Computed values

MgK₂H₃F (space group No. 71), +2% (001) biaxial strain; GGA-PBEsol; strain energy E_s: 2.540 meV atom⁻¹; mean in-plane stress σ_∥ (positive = tensile): 1.272 GPa
RbPtO6I (space group P312), +1.6% biaxial strain in the (11-20) plane; GGA-PBEsol; strain energy E_s: 2.381 meV atom⁻¹; mean in-plane stress σ_∥ (positive = tensile): 1.423 GPa
C (space group No. 227), +1.5% (110) biaxial strain; GGA-PBEsol; strain energy E_s: 9.369 meV atom⁻¹; mean in-plane stress σ_∥ (positive = tensile): 17.69 GPa
Cd₆SeS₃Te₂ (space group No. 5), under +3.6% shear between [100] and [010]; PET-OMAD-S+D3(BJ) (machine-learned potential); strain energy E_s: 2.093 meV atom⁻¹; shearing stress (τ): 0.692 GPa